| formula | space group | system | theory | remark | calculated bandgap [eV] | measured |
|---|---|---|---|---|---|---|
| As2S3 | Pnma, orthorhombic | at the lattice parameters of Sb2S3 | HSE06+D3(BJ) | - | 1.40 | unstrained As2S3 (amorphous): optical gap = 2.41 eV (295 K, Tauc plot) |
| hexagonal CrSi2 | - | ε_[11-20] = -2%, uniaxial | r2SCAN50 | - | 4.11 | unstrained CrSi2 (P6222): band gap = 0.3 eV (300 K) |
| CdMoF6 | R-3 | - | DFT-PBEsol | - | 0.00 | - |
| C28H14Cl2N4 | P-1, triclinic | biaxially strained by +2.25% in the (001) plane, cell otherwise fixed | PBEsol+D3 | doubtful: the gap is so narrow that the bands may be crossed or inverted | 0.14 | - |
| Mg3Y4Ga | P4/mmm, tetragonal | - | PBEsol+SOC | - | 0.00 | - |
| cinnabar (HgS) | P3221 | -1.5% biaxial strain in the (11-20) plane | DFT (LDA) | - | 1.45 | unstrained HgS (hexagonal, P3121): band gap = 2.0 eV (300 K) |
| URh5Al2 | I4/mmm, tetragonal | - | hybrid DFT (HSE06) | - | 0.00 | - |
| SrLaPt2P2 | P-3m1, trigonal | -1% (0001) biaxial strain | HSEsol | - | 0.00 | - |